DFT results

corundum (Al2O3), N_O-Zn_Al associate, charge +1, spin 1/2, about C1 symmetry, nucleus: Zn with 4 O at 1.84 to 2.01 Å and 1 N at 2.22 Å, part of the defect, 2.22 Å from the atom with the most spin by DD-PBE0 on HSE06 geometries (remark: this charge is never the stable one; the isotropic part lacks core polarization) → isotropic ⁶⁷Zn hyperfine coupling a -17.0 MHz, axial ⁶⁷Zn hyperfine coupling b (A∥ = a + 2b) -2.64 MHz
C-type Y2O3, Zn_Y, charge +1, spin 1, on the Y site with 6 O at a mean 2.28 Å, about C2 symmetry, nucleus: Zn with 4 O at 2.00 to 2.17 Å, part of the defect, 2.8 Å from the atom with the most spin by r2SCAN on HSE06 geometries (remark: a lower, rearranged state exists; the isotropic part lacks core polarization) → isotropic ⁶⁷Zn hyperfine coupling a -12.0 MHz, axial ⁶⁷Zn hyperfine coupling b (A∥ = a + 2b) -0.48 MHz